First-principles data

crystal, system, functional, remark, result
unsupported (001) nanosheet comprising 3 cationic layers of t-HfO₂ (P42/nmc), "indexed on a 3.6 × 3.6 × 5.2 Å cell, bare, held to its symmetry", LDA on r2SCAN+rVV10 geometries, not checked against measurements, energy of the crystal that it was cut from relative to the bulk monoclinic (P21/c) phase 114.6 meV per cation
an isolated pair of neutral Sr and Tl atoms, "lowest electronic state found, head-on collision, by centre-of-mass energy", scalar-relativistic LDA, "not checked against measurements; lacks spin-orbit coupling, which matters here", distance of closest approach (at 1 eV) 2.388 Å; distance of closest approach (at 3 eV) 2.175 Å; distance of closest approach (at 10 eV) 1.868 Å; distance of closest approach (at 30 eV) 1.563 Å; distance of closest approach (at 100 eV) 1.240 Å
the reaction Al(CH3CH(CH2)CH3)Br2* → AlBr2* + CH3CH(CH2)CH3* on Al-terminated Al3Ti(110), -, rev-vdW-DF2, this method puts whole depositions too far uphill, reaction energy (each species adsorbed separately) 0.28 eV
amorphous Ga-Zn oxide (Ga:Zn = 5:1), "O atom (bonded to 3 Ga; 2.60 Å from the defect) at an O vacancy holding one H (charge +1; as H on metal; the missing O was bonded to 3 Ga; nearest metals Ga at 1.8 Å, Ga at 2.2 Å, Ga at 2.4 Å, Ga at 3.3 Å and Ga at 3.5 Å)", r²SCAN, "not checked against measurements; a learned potential made the glass; without the cell's charged background, about 0.2 eV higher per unit of positive charge; with the core hole its sign may differ", initial-state O 1s binding-energy shift (relative to its element's mean in the defect-free film) 0.07 eV; initial-state O 1s binding-energy shift (relative to the same atom without the defect) 0.10 eV